Ba7BiSb2O2 (I4/mmm), neutral H in an interstitial position (H_i), 24-atom cell, from the pure elements; HSE06 (remark: doubtful: it includes the strain energy of another functional's geometry); formation energy -0.62 eV
AgAsS (Pnma); r2SCAN; lattice constant a 12.03 Å; lattice constant b 3.873 Å; lattice constant c 6.039 Å
ordered Mg0.25Zn0.75CN2 (R-3m); vdW-DF2; hole mass (harmonic mean over directions) 0.784 m_e; highest zone-centre vibration of the computed cell 2006 cm⁻¹; energy of mixing from MgCN2 and ZnCN2 in the R-3m structure -0.458 meV/atom
Y3CuAl5 (P-62m), (10-10) surface, 18.1 Å film; r²SCAN+D3(BJ)-ATM; surface energy 1.50 J/m²